{"formula": "AlN(0001), with NH2 on three in four of the top Al atoms and NH3 on the rest", "case": "reaction Ru(tmm)(CO)3 → Ru(tmm)(CO)2* + CO (Ru(tmm)(CO)3 = tricarbonyl(trimethylenemethane)ruthenium), 1.00 nm² cell", "xc": "r2SCAN+rVV10", "remark": "the polar slab has an unscreened field", "product-state length of the newly formed Ru–N bond [Å]": 2.45}